Within Stillinger-Weber (force field), Zn6S2SeTe3 (Cm) is found to have an average volume per atom of 24.6 Å3/atom.

Within PBEsol+DMFT, TaFeGa5 (P4/mmm) is found to have a largest lasting magnetic moment of any d shell in the paramagnetic regime of 0.234 Bohr magnetons, a max. instantaneous d moment of 1.675 Bohr magnetons and a quasiparticle mass renormalisation of 1.164.

Within r²SCAN, a neutral Nb vacancy (site 2 of 5) in Nb10Mo (C2/m) (33-atom cell, Nb-rich) is found to have a formation energy E_f of 3.13 eV.

A freestanding sheet of InGa3Se3S (Pm) (1 layer) was studied in r²SCAN+D4+SOC, where its ionization potential equals 6.12 eV.

In4AlP3Sb2 (I-4m2) was studied in PBEsol, where its elastic stiffness constant C33 equals 82.30 GPa, its elastic stiffness constant C44 equals 36.50 GPa, its Poisson's ratio (Hill) equals 0.290, its empirical Vickers hardness estimate equals 4.294 GPa, its polycrystalline P-wave velocity equals 4.420 km s⁻¹ and its transverse sound velocity v_t of the polycrystalline aggregate equals 2.405 km s⁻¹.

A Zn dopant on an Al site in MgY2Al (P4/mmm) (1 in 8) was studied in HSE03, where its mean density of states in a window of roughly ±0.4 eV centred on E_F equals 0.631 states/eV per atom.

Hf3Zr3CN3 (P1) was studied in r²SCAN, where its mean density of states in a window of roughly ±0.4 eV centred on E_F equals 0.502 states/eV per atom.

Within EAM (force field), the (0001) surface of Ag7Cu2 (R-3) (13.6 Å film) is found to have a surface energy σ of 0.86 J m-2.